DFT results

1. sphalerite-type cadmium(II) selenide: rVV10 bulk modulus B0 46 GPa [lab value: CdSe (P63mc): bulk modulus = 53 GPa]
2. cadmium germanium diphosphide chalcopyrite: r²SCAN formation energy -0.17 eV per atom [lab value: formation enthalpy = -97.2 kJ/mol]
3. ErAu2 (I4/mmm): r²SCAN lattice constant c 8.932 Å [lab value: a = 3.665, c = 8.932 Å (CaC2 type)]
4. LiCrGe2O6 pyroxene: BLYP elastic stiffness c33 137 GPa, elastic stiffness c44 55.8 GPa, elastic stiffness c66 62.9 GPa
5. gamma'-molybdenum monocarbide: SCAN elastic stiffness c33 499 GPa, elastic stiffness c44 154 GPa, elastic stiffness c66 188 GPa
6. perovskite KCuF3 (I4/mcm): optB88-vdW (remark: without LO-TO splitting) highest phonon wavenumber at q = 0 (without LO–TO splitting) 465 1/cm
7. Ba2HgS5 (Pnma): vdW-DF3-opt2 formation energy -1.26 eV per atom
8. sinoite (disilicon dinitride oxide): optB88-vdW elastic stiffness c33 318 GPa, elastic stiffness c44 135 GPa, elastic stiffness c66 71.8 GPa